Computed values

With HSE06 hybrid DFT, we obtain for CaPtAuIn [R3m] (remark: doubtful: it includes the strain energy of another functional's geometry) a ΔH_f of -0.69 eV atom⁻¹. Calculations on MoTi2C2Si [No. 186] with DFT (PBEsol) yield a lowest optical phonon frequency at Γ (imaginary shown as negative) of 87.18 1/cm, a 300 K lattice-scattering resistivity in the basal plane of 24.60 μΩ cm, a phonon resistivity ρ_ph parallel to c at T = 300 K of 41.67 μΩ cm, an electron-phonon coupling constant λ of 0.441 and an electron mean free path at 300 K of 7.411 nm.